Compound	Symmetry	System	Functional	Remark	Result
LaCu	P63/mmc	-	SevenNet-l3i5 (machine-learned potential)	doubtful: it relaxed to a cell whose proportions differ from the given one's by over 8%	volume per atom 26.1 Å³/atom
ordered Mg₀.₅Zn₀.₂₅Hg₀.₂₅Se	Cm	+1% uniaxial strain parallel to [100]	DFT-PBEsol	-	total energy per atom referenced to zero strain 0.468 meV atom⁻¹; uniaxial stress (tension positive) 0.602 GPa